DFT results

crystal & space group & method & remark & density of states within about 0.2 eV of the Fermi energy [states/eV per atom] \\
\hline
NiTe$_{5}$ & #65 & DFT (PBEsol) & doubtful & 0.558 \\